Formula	Symmetry	System	Theory	Remark	Electron work function [eV]
Ti2CoPtSi2	P21/m	(010) surface, 3.7 Å film	PBEsol	-	4.69
ScVSi2 (100)	Pmn21	7.2 Å thin film	WC	-	3.70
MnSe (10-10)	P63/mmc	13.1 Å thin film	PBE	not the ground state	4.79
NbWS2Se2	Cm	2D form, 2-layer slab	PBE+D3(BJ)	doubtful	5.38